Computed values

Calculations on LuH2I (R-3m) with rVV10 yield a directional harmonic mean hole mass ⟨1/mh*⟩⁻¹ of 0.423 mₑ, an arithmetic mean of the Voigt and Reuss shear moduli of 22.08 GPa, a Hill Young's modulus EH of 56.08 GPa, a C11 of 121.2 GPa and a C12 of 34.10 GPa. With AM05, we obtain for SrYAgS2Se (Cmcm) a directional harmonic mean hole mass ⟨1/mh*⟩⁻¹ of 0.537 mₑ. With HSEsol, we obtain for CoSnCl6 (R-3) a directional harmonic mean hole mass ⟨1/mh*⟩⁻¹ of 3.070 mₑ and a largest local spin magnetic moment μ_spin of 2.700 μB. With DFT-PBEsol, we obtain for Ca4PCl5 (C2/m) (remark: doubtful) a directional harmonic mean hole mass ⟨1/mh*⟩⁻¹ of 0.776 mₑ. Calculations on IrSbSe (Pmn21) with DFT-r2SCAN yield a directional harmonic mean hole mass ⟨1/mh*⟩⁻¹ of 0.366 mₑ. With vdW-DF3-opt1, we obtain for BeCd3SeTe3 (Cm) a directional harmonic mean hole mass ⟨1/mh*⟩⁻¹ of 0.234 mₑ. Calculations on Na3Ta2BiO9 (sodium tantalum bismuth oxide) (P-3m1) with DFT-r2SCAN (remark: doubtful) yield a directional harmonic mean hole mass ⟨1/mh*⟩⁻¹ of 1.529 mₑ. Calculations on GaB4N3P2 (Imm2) with DFT-r2SCAN yield a directional harmonic mean hole mass ⟨1/mh*⟩⁻¹ of 0.410 mₑ.